{"formula": "Tl-2212 (Tl2Ba2CaCu2O8)", "xc": "r2SCAN", "E_f [eV per atom]": -1.7}